Q: What does HSE06 on r2SCAN geometries give for a Ga atom (bonded to 4 O; to 5 O without the defect; 3.98 Å from the defect) at an O vacancy (charge +2; the missing O was bonded to 3 Ga; nearest metals Ga at 2.4 Å, Ga at 2.5 Å, Ga at 2.7 Å, Ga at 3.1 Å and Ga at 3.7 Å) in a-Ga2O3 (remark: such values missed their lab check; a learned potential made the glass; includes a lasting rearrangement of the glass)?
A: The NQCC C_Q for Ga-71 is 31.3 MHz.

Q: What does HSE06 on r2SCAN geometries give for one Sc interstitial in carbon-doped oxide (SiCOH) with a methyl-to-Si ratio of 1/3 (averaged over cells with only the lowest-energy site of each counted) (remark: not checked against measurements; the glass is a bond-switching model)?
A: The charge-state transition level (+1/+2) referenced to the VBM is 2.84 eV and the charge-state transition level (0/+1) referenced to the VBM is 5.40 eV.

Task: estimate the ωB97X-D3(BJ) result for the product complex of the gas-phase protolysis Sc(Me-amd)Cp2 + HCl → ScCp2Cl + HMe-amd (singlet; HMe-amd: N,N'-dimethylacetamidine, Me-amd: N,N'-dimethylacetamidinate).
Answer: entropy relative to the separated reactants at 298 K and 1 bar -170.3 J/(mol K) and Hirshfeld charge of the first reactant fragment 0.20 e

Q: What does ωB97M-V/SMD//B3LYP-D4 with 12 explicit outer waters give for the aqueous equilibrium [Ag(SO4)(H2O)3]⁻ ⇌ [Ag(SO4)(OH)]²⁻ + 2 H2O + H⁺ (ligand, in any protonation state: sulfate) (remark: this method missed its lab check; the method's mean absolute error on like measurements is 1.6 log units)?
A: The −log K_a at 25 °C is 9.6 and the standard reaction Gibbs energy at 25 °C is 54.9 kJ mol⁻¹.

Q: What does rev-vdW-DF2 give for the loss of one H atom from adsorbed HCOOH to the Mo(110) surface, leaving HCOO* and H*, at a CO precoverage of 7.1 per nm² (slab cell with a surface area of 1.12 nm²) (remark: not checked against measurements)?
A: The energy change of the surface reaction, each species adsorbed on its own is -0.81 eV.

Task: estimate the rev-vdW-DF2//r2SCAN+rVV10 result for the reaction H2S(g) → SH* + H* (dissociative adsorption; SH goes to the Ga atom and H to the P atom) at the two atoms of one dimer (bare Ga and bare P) on clean mixed-dimer 2×4 reconstruction of GaP(001) (A_cell = 2.36 nm²) (remark: not checked against measurements).
Answer: energy of adsorption of the unreacted species (exothermic taken as negative) -0.50 eV and E_rxn of the product vs. separated reactants -1.13 eV

Task: estimate the PBEsol on HSE06 geometries result for the Ga_Al-V_Al complex in α-Al2O3 (R-3c, rhombohedral) (charge -2, spin 1/2, about C1 symmetry, nucleus: Al with 6 O at 1.83 to 2.00 Å, 2.0 Å from the atom with the most spin) (remark: the isotropic part lacks core polarization).
Answer: ²⁷Al isotropic hyperfine coupling constant -10.9 MHz and ²⁷Al dipolar hyperfine coupling b (A_∥ = a_iso + 2b) 0.50 MHz

Task: estimate the RPBE on r2SCAN geometries result for the Al knock-on in AlSb (F-43m, cubic) (E_PKA = 13.1 eV, single run, coordination 4 Sb, 144-atom box, 0 K, recoil angle ≈3° to [111] and 3° to a PKA-to-neighbor bond vector, impact parameter b = 0.1 Å for Sb 2.7 Å ahead) (remark: not checked against measurements).
Answer: E_stored (relaxed defect configuration) 3.89 eV

Q: What does DFT-HSE06 give for the point defect Li_In in InAl3P4 (P-43m, cubic) (ordered alloy)?
A: The 300 K emission peak width (FWHM) for capture of a CBM electron by the -1 charge state is 0.37 eV.

Task: estimate the r2SCAN+rVV10 result for the band of the Al-C stretch of CH3 bonded to Al (one mode per cell) at the reacting site after the step AlMe2(OiPr) → AlMe(OiPr)* + Me* on bare Ru(0001) (1.0 nm² cell) (remark: the product may have lower forms).
Answer: average length of the bonds undergoing the stretching vibration 1.958 Å, Cartesian interatomic force constant along the bond 11.4 eV/Å² and fraction of the band's vibrational character from the assigned motion 75 %

Q: What does r2SCAN+rVV10//rev-vdW-DF2 give for additional H adatom on Rh(211) already carrying 10.1 H atoms/nm² (slab cell with a surface area of 1.78 nm²) (remark: the same calculation in rev-vdW-DF2 missed its lab check on clean surfaces; the slab's lower magnetic state isn't used)?
A: The formation energy E_f with respect to gaseous H2 is -0.49 eV.

Q: What does DFT-r2SCAN give for a Ga atom (bonded to 4 O; 3.08 Å from the defect) at an O vacancy holding one H (charge +1; as H on metal; the missing O was bonded to 2 Ga and 1 Zn; nearest metals Ga at 1.7 Å, Zn at 2.0 Å, Ga at 2.5 Å, Zn at 2.9 Å and Ga at 3.1 Å) in amorphous Ga-Zn-O with Ga:Zn = 2:1 (remark: such values missed their lab check; a learned potential made the glass; includes a lasting rearrangement of the glass; the sign means little, as η is near 1)?
A: The NQCC C_Q for Ga-71 is 10.1 MHz and the asymmetry parameter of the nuclear quadrupole interaction is 0.99.

Task: estimate the DD-RSH-CAM result for the point defect Y_In in c-In2O3 (24d Wyckoff site with 6 oxygen neighbors, average site–O distance 2.19 Å).
Answer: d_NN(Y–O) at q = 0 2.20 Å and displacement of Y from the lattice site in charge state 0 0.02 Å

Task: estimate the DFT-r2SCAN result for a Zn atom (bonded to 5 O; 3.21 Å from the defect) at an O vacancy holding one H (charge -1; as H on metal; the missing O was bonded to 1 In, 2 Ga and 1 Zn; nearest metals Ga at 1.5 Å, Zn at 1.7 Å, In at 2.4 Å, Ga at 2.5 Å and Ga at 2.9 Å) in a-InGaZnO4 (remark: not checked against measurements; a learned potential made the glass; it may ionize in a larger cell; metals trap two of the electrons, and in HSE06 such forms are almost never as stable as charge +1; without the cell's charged background, about 0.2 eV higher per unit of positive charge; with the core hole its sign may differ).
Answer: initial-state ΔBE(Zn 1s) vs. the Zn mean in the defect-free film -0.16 eV and initial-state chemical shift of the Zn 1s XPS binding energy from the same atom's defect-free value -0.05 eV

Task: estimate the binary-encounter-Bethe (BEB) theory on G0W0 levels//ωB97X-D3(BJ) result for gaseous IrOCl2 (name: dichlorooxoiridium) (remark: not checked against measurements).
Answer: maximum total electron ionization cross section σ_max 13.7 Å² and electron energy E_max at peak ionization cross section 76 eV

Task: estimate the HISS result for a Si dangling bond (backed by two Si and one Ge) with added F near the interface of HfO2/SiO2 on Si0.5Ge0.5(001) strained to Si (0.6 Å into the Si0.5Ge0.5 from interface 4, the lower (001) face of Si0.5Ge0.5 against SiO2) (remark: one site in one model; the site was built around H, so may be tight; a lower structure may be missing; not checked against measurements).
Answer: passivation reaction energy relative to F2 molecules, with the Fermi level at Si0.5Ge0.5 midgap (negative if exothermic) -4.84 eV and passivation energy using HF, liberating 1/2 H2, negative when exothermic, with E_F at gap centre of Si0.5Ge0.5 -1.79 eV